- aqueous cleavage of the Hf-O bond of Hf(OH)3-OSi(OH)3 (a cluster model of a silicate of Hf) by water, hydrolyzed in pure water, 3 more waters included explicitly: ωB97M-V/C-PCM//B3LYP-D4 (remark: this method missed its lab check; the metal has fewer neighbors than in many solids, so may react far more easily than its film; the metal may hold too few waters; ωB97M-V's barriers on metals are below measured ones; forms with a further bridge, which can be much lower, were left out) effective activation Gibbs energy at 25 °C (maximum rise above the lowest preceding minimum, reactants included) 65.2 kJ/mol, log10 of the per-bond transition state theory rate in s⁻¹ at 25 °C in pure H2O 1.4
- aqueous cleavage of the Si-O bond of SiF3-OSi(CH3)3 (a cluster model of a silylated oxide or low-k film) by HF with H3O⁺, 1 M pre-complexed etchant, +3 explicit H2O, associative route: ωB97M-V/C-PCM//B3LYP-D4 (remark: this method missed its lab check) effective activation Gibbs energy at 25 °C (maximum rise above the lowest preceding minimum, reactants included) 80.7 kJ/mol, lg(k/s⁻¹) per bond from Eyring theory at 25 °C and c(preassociated etchant) = 1 mol/L -1.3
- the aqueous cleavage of the Ge-Si bond of GeH(SiH3)2-SiH3 (a cluster model of SiGe) by HF2⁻, 3 further explicit waters, etchant at 1 mol/L, direct path with no adduct: ωB97M-V/C-PCM//B3LYP-D4 (remark: this method missed its lab check; ωB97M-V's barriers for Ge and SiGe are far above those from measured etch rates) effective activation Gibbs energy at 25 °C (maximum rise above the lowest preceding minimum, reactants included) 174.0 kJ/mol, log10 k (Eyring, per bond, k in s⁻¹, 25 °C, 1 M etchant) -17.7
- water-induced Si–Si bond scission in the SiH(OH)<sub>2</sub>-SiH<sub>3</sub> cluster model of silicon in aqueous solution, alt. to lowest path found, associative mechanism, pure H₂O, 3 additional explicit H₂O: ωB97M-V/SMD//B3LYP-D4 (remark: this method missed its lab check) effective activation Gibbs energy at 25 °C (maximum rise above the lowest preceding minimum, reactants included) 98.2 kJ/mol
- neutral hydrolysis of the Zr–N bond of Zr(OH)<sub>3</sub>-NH<sub>2</sub> (a model cluster for the oxidized zirconium nitride surface) in water, hydrolyzed in pure water, 3 more waters included explicitly: PBE0-D3(BJ)/SMD//B3LYP-D4 (remark: this method missed its lab check; the metal has fewer neighbors than in many solids, so may react far more easily than its film; the metal may hold too few waters; ωB97M-V's barriers on metals are below measured ones) effective activation Gibbs energy at 25 °C (maximum rise above the lowest preceding minimum, reactants included) 43.2 kJ/mol, log10 of the per-bond transition state theory rate in s⁻¹ at 25 °C in pure H2O 5.2
- Si-Si bond oxidation by H<sub>2</sub>O<sub>2</sub> in water (silicon cluster model Si(SiH<sub>3</sub>)<sub>2</sub>(OH)-SiH<sub>3</sub>), no further explicit waters, etchant at 1 mol/L, one-step oxidation: ωB97M-V/SMD//B3LYP-D4 (remark: this method missed its lab check; a closed shell was kept, though an open one is lower; probably too high, as this functional overestimates saddles with a long O-O bond) effective activation Gibbs energy at 25 °C (maximum rise above the lowest preceding minimum, reactants included) 150.8 kJ/mol, log10 k (Eyring, per bond, k in s⁻¹, 25 °C, 1 M etchant) -13.6, dilute-limit log k at 25 °C (k = second-order Eyring rate constant per bond in M⁻¹ s⁻¹) -13.6
- the aqueous cleavage of the Si-N bond of Si(NHSiH3)2(OH)-NHSiH3 (a cluster model of silicon nitride) by H3PO4, 3 further explicit waters, etchant at 1 mol/L, an alternative to the lowest path found, associative path: r²SCAN-D4/SMD//B3LYP-D4 (remark: this method missed its lab check; ωB97M-V's Si-N barriers are far below those from measured etch rates) effective activation Gibbs energy at 25 °C (maximum rise above the lowest preceding minimum, reactants included) 46.7 kJ/mol
- the aqueous cleavage of the Ge-Sn bond of Ge(OH)3-SnH3 (a cluster model of GeSn) by water, 3 further explicit waters, in pure water, associative path: LC-ωPBE-D3(BJ)/SMD//B3LYP-D4 (remark: this method missed its lab check) effective activation Gibbs energy at 25 °C (maximum rise above the lowest preceding minimum, reactants included) 141.1 kJ/mol, log10 of the per-bond transition state theory rate in s⁻¹ at 25 °C in pure H2O -11.9
- breaking of the Si-O bond in a cluster model of SiO<sub>2</sub>, Si(OH)<sub>2</sub>F-OSi(OH)<sub>3</sub>, on reaction with HCl in the aqueous phase, explicit solvation by 3 extra waters, 1 molar etchant in preassociated form, associative channel, distinct from the lowest channel identified: ωB97M-V/SMD//B3LYP-D4 (remark: this method missed its lab check) effective activation Gibbs energy at 25 °C (maximum rise above the lowest preceding minimum, reactants included) 88.9 kJ/mol
- the aqueous cleavage of the Y-O bond of YCl2(H2O)-OY(OH)2(H2O) (a cluster model of Y2O3) by HF, 3 further explicit waters, etchant at 1 mol/L, a path on which the metal first binds the new group: PBE0-D3(BJ)/SMD//B3LYP-D4 (remark: this method missed its lab check; the metal has fewer neighbors than in many solids, so may react far more easily than its film; the metal may hold too few waters; ωB97M-V's barriers on metals are below measured ones; forms with a further bridge, which can be much lower, were left out) effective activation Gibbs energy at 25 °C (maximum rise above the lowest preceding minimum, reactants included) 36.4 kJ/mol, log10 k (Eyring, per bond, k in s⁻¹, 25 °C, 1 M etchant) 6.4
- neutral hydrolysis of the Si(OH)<sub>2</sub>-Si backbond in water on an edge of the H-capped Si10 cage model of Si(100), alt. to lowest path found, direct mechanism with no adduct intermediate, pure H₂O, 3 additional explicit H₂O: ωB97M-V/SMD//B3LYP-D4 (remark: this method missed its lab check) effective activation Gibbs energy at 25 °C (maximum rise above the lowest preceding minimum, reactants included) 73.0 kJ/mol
- oxidative attack of HO<sub>2</sub>⁻ on the Ge–H bond of the germanium model cluster GeH(GeH<sub>3</sub>)<sub>2</sub>-H in water, single-step oxidation in 1 M etchant, 4 extra water molecules treated explicitly: LC-ωPBE-D3(BJ)/SMD//B3LYP-D4 (remark: this method missed its lab check; B3LYP-D4 and ωB97M-V disagree, so the saddle may be misplaced; ωB97M-V's barriers for Ge and SiGe are far above those from measured etch rates) effective activation Gibbs energy at 25 °C (maximum rise above the lowest preceding minimum, reactants included) 153.9 kJ/mol, log10 k (Eyring, per bond, k in s⁻¹, 25 °C, 1 M etchant) -14.2
- Si–H bond cleavage in Si(OH)F<sub>2</sub>-H by F⁻ in aqueous solution, extra explicit waters: 3, etchant: 1 M, mechanism: associative, path: alternative to the lowest found: ωB97M-V/SMD//B3LYP-D4 (remark: this method missed its lab check) effective activation Gibbs energy at 25 °C (maximum rise above the lowest preceding minimum, reactants included) 99.4 kJ/mol
- aqueous cleavage of the Si-O bond of Si(CH3)(OH)2-OSiH3 (a cluster model of a low-k organosilicate) by water (helped by F⁻), microsolvated by 3 extra waters, 1 mol/L etchant, associative route: r²SCAN-D4/SMD//B3LYP-D4 (remark: this method missed its lab check; a lower path may exist) effective activation Gibbs energy at 25 °C (maximum rise above the lowest preceding minimum, reactants included) 93.9 kJ/mol, log10 k (Eyring, per bond, k in s⁻¹, 25 °C, 1 M etchant) -3.7
- Zr–N bond breaking by OH⁻(aq) in the ZrF<sub>3</sub>-NHZr(OH)<sub>3</sub> cluster model of an oxidized Zr nitride surface, microsolvated by 3 additional H2O, c(etchant) = 1 mol/L, bond hydrolysis: r²SCAN-D4/SMD//B3LYP-D4 (remark: this method missed its lab check; the metal has fewer neighbors than in many solids, so may react far more easily than its film; the metal may hold too few waters; ωB97M-V's barriers on metals are below measured ones; forms with a further bridge, which can be much lower, were left out) effective activation Gibbs energy at 25 °C (maximum rise above the lowest preceding minimum, reactants included) 40.9 kJ/mol, log10 k (Eyring, per bond, k in s⁻¹, 25 °C, 1 M etchant) 5.6
- breaking of the Sn-O bond in a cluster model of SnO<sub>2</sub>, Sn(OH)<sub>3</sub>-OSn(OH)<sub>3</sub>, on reaction with H<sub>3</sub>PO<sub>4</sub> in the aqueous phase, microsolvated by 3 additional H2O, etchant at 1 M, associative route (new group binds the metal first), not the lowest identified: ωB97M-V/SMD//B3LYP-D4 (remark: this method missed its lab check; the metal has fewer neighbors than in many solids, so may react far more easily than its film; the metal may hold too few waters; ωB97M-V's barriers on metals are below measured ones; forms with a further bridge, which can be much lower, were left out) effective activation Gibbs energy at 25 °C (maximum rise above the lowest preceding minimum, reactants included) 49.1 kJ/mol
- Si–Si bond oxidation by H<sub>2</sub>O<sub>2</sub> in the presence of HF in water (Si(SiH<sub>3</sub>)(OH)<sub>2</sub>-SiH<sub>3</sub> cluster model of Si), 3 additional explicit water molecules, 1 M preassociated etchant, stepwise oxidation: PBE0-D3(BJ)/SMD//B3LYP-D4 (remark: this method missed its lab check) effective activation Gibbs energy at 25 °C (maximum rise above the lowest preceding minimum, reactants included) 74.0 kJ/mol, lg(k/s⁻¹) per bond from Eyring theory at 25 °C and c(preassociated etchant) = 1 mol/L -0.2
- the aqueous cleavage of the Ge-Ge bond of GeH(GeH3)(OH)-GeH3 (a cluster model of germanium) by HF, 3 further explicit waters, etchant at 1 mol/L, an alternative to the lowest path found, direct path with no adduct: LC-ωPBE-D3(BJ)/SMD//B3LYP-D4 (remark: this method missed its lab check; ωB97M-V's barriers for Ge and SiGe are far above those from measured etch rates) effective activation Gibbs energy at 25 °C (maximum rise above the lowest preceding minimum, reactants included) 155.5 kJ/mol
- P-F bond rupture in [PH(O)<sub>2</sub>-F]⁻ by H<sub>3</sub>O⁺ attack (aqueous acid hydrolysis), microsolvated by 3 extra waters, 1 mol/L etchant, associative route: LC-ωPBE-D3(BJ)/SMD//B3LYP-D4 (remark: this method missed its lab check; probably too high, as the hydronium must stay beside the bond) effective activation Gibbs energy at 25 °C (maximum rise above the lowest preceding minimum, reactants included) 88.2 kJ/mol, log10 k (Eyring, per bond, k in s⁻¹, 25 °C, 1 M etchant) -2.7
- aqueous cleavage of the Ti-O bond of Ti(OH)3-OSi(OH)3 (a cluster model of a silicate of Ti) by acid hydrolysis with H3O⁺, microsolvated by 3 additional H2O, c(etchant) = 1 mol/L, bond hydrolysis: LC-ωPBE-D3(BJ)/SMD//B3LYP-D4 (remark: this method missed its lab check; the metal has fewer neighbors than in many solids, so may react far more easily than its film; the metal may hold too few waters; ωB97M-V's barriers on metals are below measured ones; forms with a further bridge, which can be much lower, were left out) effective activation Gibbs energy at 25 °C (maximum rise above the lowest preceding minimum, reactants included) 38.2 kJ/mol, log10 k (Eyring, per bond, k in s⁻¹, 25 °C, 1 M etchant) 6.1
- the aqueous oxidation of the Ge-H bond of GeH2(GeH3)-H (a cluster model of germanium) by peracetic acid, 3 further explicit waters, etchant at 1 mol/L, one-step oxidation: r²SCAN-D4/SMD//B3LYP-D4 (remark: this method missed its lab check; B3LYP-D4 and ωB97M-V disagree, so the saddle may be misplaced; ωB97M-V's barriers for Ge and SiGe are far above those from measured etch rates) effective activation Gibbs energy at 25 °C (maximum rise above the lowest preceding minimum, reactants included) 68.3 kJ/mol, log10 k (Eyring, per bond, k in s⁻¹, 25 °C, 1 M etchant) 0.8
- the aqueous cleavage of the Si-N bond of Si(OH)F2-NHSiH3 (a cluster model of silicon nitride) by HF with H3O⁺, 3 further explicit waters, etchant at 1 mol/L, its parts already together, associative path: ωB97M-V/C-PCM//B3LYP-D4 (remark: this method missed its lab check; ωB97M-V's Si-N barriers are far below those from measured etch rates) effective activation Gibbs energy at 25 °C (maximum rise above the lowest preceding minimum, reactants included) 54.5 kJ/mol, lg(k/s⁻¹) per bond from Eyring theory at 25 °C and c(preassociated etchant) = 1 mol/L 3.3
- aqueous cleavage of the Si-O bond of Si(OCH3)2(CH=CH2)-OCH3 by OH⁻, microsolvated by 3 extra waters, 1 mol/L etchant, associative route: LC-ωPBE-D3(BJ)/SMD//B3LYP-D4 (remark: this method missed its lab check) effective activation Gibbs energy at 25 °C (maximum rise above the lowest preceding minimum, reactants included) 77.2 kJ/mol, log10 k (Eyring, per bond, k in s⁻¹, 25 °C, 1 M etchant) -0.7
- acid hydrolysis of the V–O bond in the V<sub>2</sub>O<sub>5</sub> cluster model VO(OH)<sub>2</sub>-OVO(OH)<sub>2</sub> by aqueous H<sub>3</sub>O⁺, microsolvated by 3 additional H2O, c(etchant) = 1 mol/L, bond hydrolysis: r²SCAN-D4/SMD//B3LYP-D4 (remark: this method missed its lab check; probably too high, as the hydronium must stay beside the bond; the metal has fewer neighbors than in many solids, so may react far more easily than its film; the metal may hold too few waters; ωB97M-V's barriers on metals are below measured ones; forms with a further bridge, which can be much lower, were left out) effective activation Gibbs energy at 25 °C (maximum rise above the lowest preceding minimum, reactants included) 73.4 kJ/mol, log10 k (Eyring, per bond, k in s⁻¹, 25 °C, 1 M etchant) -0.1
- hydrolytic Si–N scission by the acid H<sub>3</sub>O⁺(aq) in a Si(OH)<sub>3</sub>-NH<sub>2</sub> cluster representing silicon nitride, extra explicit waters: 6, etchant: 1 M, mechanism: associative, path: alternative to the lowest found: ωB97M-V/C-PCM//B3LYP-D4 (remark: this method missed its lab check; ωB97M-V's Si-N barriers are far below those from measured etch rates) effective activation Gibbs energy at 25 °C (maximum rise above the lowest preceding minimum, reactants included) 33.1 kJ/mol
- hydrolysis of the Si–O bond in SiH<sub>2</sub>(OSiH<sub>3</sub>)–OSiH<sub>3</sub> (hydrogen silsesquioxane cluster model) in water, neat H₂O, associative path, 3 added explicit H₂O: LC-ωPBE-D3(BJ)/SMD//B3LYP-D4 (remark: this method missed its lab check) effective activation Gibbs energy at 25 °C (maximum rise above the lowest preceding minimum, reactants included) 73.3 kJ/mol, log10 of the per-bond transition state theory rate in s⁻¹ at 25 °C in pure H2O -0.1
- aqueous oxidation of the Si-Si bond of Si(SiH3)F2-SiH3 (a cluster model of silicon) by peracetic acid with HF, 3 additional explicit water molecules, 1 M preassociated etchant, stepwise oxidation: r²SCAN-D4/SMD//B3LYP-D4 (remark: this method missed its lab check) effective activation Gibbs energy at 25 °C (maximum rise above the lowest preceding minimum, reactants included) 29.4 kJ/mol, lg(k/s⁻¹) per bond from Eyring theory at 25 °C and c(preassociated etchant) = 1 mol/L 7.6
- aqueous Si(OSiH<sub>3</sub>)<sub>2</sub>(OCH<sub>3</sub>)-OSiH<sub>3</sub> + OH⁻ reaction (Si–O cleavage, SiO<sub>2</sub> cluster model), microsolvated by 3 extra waters, 1 mol/L etchant, associative route: PBE0-D3(BJ)/SMD//B3LYP-D4 (remark: this method missed its lab check) effective activation Gibbs energy at 25 °C (maximum rise above the lowest preceding minimum, reactants included) 61.8 kJ/mol, log10 k (Eyring, per bond, k in s⁻¹, 25 °C, 1 M etchant) 2.0
- Ge–Si bond oxidation in GeH(SiH<sub>3</sub>)F-SiH<sub>3</sub> (SiGe cluster model) by aqueous H<sub>2</sub>O<sub>2</sub>, 3 extra explicit H2O, [etchant] = 1 M, multistep oxidation pathway: r²SCAN-D4/SMD//B3LYP-D4 (remark: this method missed its lab check; ωB97M-V's barriers for Ge and SiGe are far above those from measured etch rates) effective activation Gibbs energy at 25 °C (maximum rise above the lowest preceding minimum, reactants included) 86.4 kJ/mol, log10 k (Eyring, per bond, k in s⁻¹, 25 °C, 1 M etchant) -2.3
- aqueous oxidation of the Si-Si bond of SiH2(OH)-SiH2BH3⁻ (a cluster model of boron-doped silicon) by HO2⁻, 3 extra explicit H2O, [etchant] = 1 M, multistep oxidation pathway: DLPNO-CCSD(T)/CBS//B3LYP-D4 plus ωB97M-V/SMD solvation (remark: this method missed its lab check; continuum solvation is poor at so high a charge) effective activation Gibbs energy at 25 °C (maximum rise above the lowest preceding minimum, reactants included) 41.4 kJ/mol, log10 k (Eyring, per bond, k in s⁻¹, 25 °C, 1 M etchant) 5.5
- Si-N hydrolysis of Si(OSiH<sub>3</sub>)<sub>2</sub>(NH<sub>2</sub>)-NHSiH<sub>3</sub> (SiON cluster model) by H2O(l), neat H₂O, associative path, 3 added explicit H₂O: ωB97M-V/C-PCM//B3LYP-D4 (remark: this method missed its lab check; ωB97M-V's Si-N barriers are far below those from measured etch rates) effective activation Gibbs energy at 25 °C (maximum rise above the lowest preceding minimum, reactants included) 93.7 kJ/mol, log10 of the per-bond transition state theory rate in s⁻¹ at 25 °C in pure H2O -3.6
- Ge-H cleavage reaction between the HF<sub>2</sub>⁻ anion and SiGe in aqueous media (cluster model: GeH(SiH<sub>3</sub>)<sub>2</sub>-H), 3 extra explicit H2O, [etchant] = 1 M, direct route, no adduct: DLPNO-CCSD(T)/CBS//B3LYP-D4 plus ωB97M-V/SMD solvation (remark: this method missed its lab check; ωB97M-V's barriers for Ge and SiGe are far above those from measured etch rates) effective activation Gibbs energy at 25 °C (maximum rise above the lowest preceding minimum, reactants included) 153.6 kJ/mol, log10 k (Eyring, per bond, k in s⁻¹, 25 °C, 1 M etchant) -14.1